First-principles data

formula	case	functional	remark	thermochemical threshold energy at 0 K [eV]
gas-phase dissociative ionization e⁻ + LaCl2(NHtBu) → LaCl2⁺ + NHtBu + 2 e⁻	-	B2GP-PLYP-D3(BJ)//ωB97X-D3(BJ)	not checked against measurements	9.97
the gas-phase dissociative ionization e⁻ + Sc(NMe2)2(OH) → Sc(NMe2)2 + OH⁺ + 2 e⁻	-	ωB97M-V//ωB97X-D3(BJ)	not checked against measurements	18.58
gas-phase ion-pair formation e⁻ + AlCl2(StBu) → AlCl2⁻ + StBu⁺ (rearranged) + e⁻	-	CCSD(T)//ωB97X-D3(BJ)	not checked against measurements	7.99
gas-phase dissociative ionization e⁻ + Cu(nacnac)(NCMe) → Cu(NCMe)⁺ + nacnac + 2 e⁻	NCMe: acetonitrile, nacnac: N,N'-dimethyl-2,4-pentanediiminato	B2GP-PLYP-D3(BJ)//ωB97X-D3(BJ)	not checked against measurements; spin-contaminated	9.98
gas-phase dissociative ionization e⁻ + S(NHMe)(NEtMe) → S(NEtMe)⁺ + NHMe + 2 e⁻	-	PBE0-D3(BJ)//ωB97X-D3(BJ)	not checked against measurements	9.82
gas-phase dissociative ionization e⁻ + Se(NH2)(NEt2) → Se(NEt2) + NH2⁺ + 2 e⁻	-	ωB97M-V//ωB97X-D3(BJ)	not checked against measurements	13.29
the gas-phase dissociative ionization e⁻ + SiCl2(NHtBu) → SiCl(NHtBu)⁺ + Cl + 2 e⁻	-	CCSD(T)//ωB97X-D3(BJ)	not checked against measurements	11.12
gas-phase dissociative ionization e⁻ + TeMe(OtBu) → TeMe + OtBu⁺ (rearranged) + 2 e⁻	-	PBE0-D3(BJ)//ωB97X-D3(BJ)	not checked against measurements	7.99
gas-phase ion-pair formation e⁻ + Ti(NMe2)3(O2CH) → Ti(NMe2)2(O2CH)⁻ + NMe2⁺ (rearranged) + e⁻	-	PBE0-D3(BJ)//ωB97X-D3(BJ)	not checked against measurements; a ground state's spin is unsure	8.54
gas-phase dissociative electron attachment e⁻ + RhCp(NH3) → RhCp⁻ + NH3	-	CCSD(T)//ωB97X-D3(BJ)	not checked against measurements	0.40
gas-phase dissociative ionization e⁻ + BMe2(SMe) → BMe2 + SMe⁺ (rearranged) + 2 e⁻	-	PBE0-D3(BJ)//ωB97X-D3(BJ)	not checked against measurements	12.47
gas-phase dissociative ionization e⁻ + Hf(allyl)(NMe2)3 → Hf(allyl)(NMe2)2 + NMe2⁺ (rearranged) + 2 e⁻	-	r2SCAN-D4//ωB97X-D3(BJ)	not checked against measurements	9.27